First-principles data

When Co$_3$ZrHf$_2$ (space group Cmmm, no. 65) is calculated with DFT-r2SCAN, the interband imaginary permittivity ε″ at 3 eV is 19 and the interband imaginary permittivity ε″ at 5 eV is 13.
When AlPtCu$_2$ (space group I$\bar{4}$m2, no. 119) is calculated with DFT-r2SCAN, the interband imaginary permittivity ε″ at 3 eV is 8.3 and the interband imaginary permittivity ε″ at 5 eV is 6.1.